First-principles data

Q: What does r2SCAN meta-GGA give for L10 PdAu?
A: The mean carrier speed at the Fermi energy is 5.743 10⁵ m/s.

Task: estimate the GGA-PBEsol result for CoRu2Al3 (P-3m1).
Answer: mass density 7.507 g/cm^3, average distance from each atom to its closest neighbor 2.513 Å, a 4.146 Å, unit-cell edge length c 5.083 Å, mean bond length at the Ru site for 8-fold coordination 2.542 Å and mean bond length at the Co site for 8-fold coordination 2.535 Å